Computed values

Formula & Case & Method & Remark & Result \\
\hline
aqueous-phase H3PO4 attack that cleaves the Hf–O bond of the Hf-silicate model cluster Hf(OH)3-OSi(OH)3 & microsolvated by 3 extra waters, 1 mol/L etchant, metal binds the entering ligand first & PBE0-D3(BJ)/SMD//B3LYP-D4 & this method missed its lab check; includes the metal's uptake of water; the metal may hold too few waters; forms with a further bridge, which can be much lower, were left out & Gibbs energy of the first transition state relative to the separated reactants (Hf-O forms, 25 °C) -21.9 kJ/mol; Gibbs energy of the product complex relative to the separated reactants (25 °C) -60.2 kJ/mol \\
reaction of Hf(OH)3-NHHf(OH)3 (a model cluster for the oxidized hafnium nitride surface) with H2O2 in water that breaks the Hf–N bond without O–O cleavage & microsolvated by 3 extra waters, 1 mol/L etchant, metal binds the entering ligand first & PBE0-D3(BJ)/SMD//B3LYP-D4 & this method missed its lab check; includes the metal's uptake of water; the metal may hold too few waters; forms with a further bridge, which can be much lower, were left out & Gibbs energy of the first transition state relative to the separated reactants (Hf-O forms, 25 °C) -117.9 kJ/mol; Gibbs energy of the third intermediate relative to the separated reactants (with the bond whole and a new group other than water on the metal, 25 °C) -158.5 kJ/mol; Gibbs energy of the fourth transition state relative to the separated reactants (Hf-N breaks, 25 °C) -95.2 kJ/mol \\